DFT results

According to r2SCAN, aluminium tetraoxycarbide [Cmc2_1] (uniaxial strain ∥ [100]: +0.5%) has a median of the optical transition energies of 9.761 eV, a strain-induced change in total energy of 0.209 meV atom⁻¹ and a longitudinal stress in uniaxial tension (+) or compression (−) of 1.157 GPa.
At the mBJ level, Sr4Zr3O10 [I4/mmm] shows a median of the optical transition energies of 9.301 eV.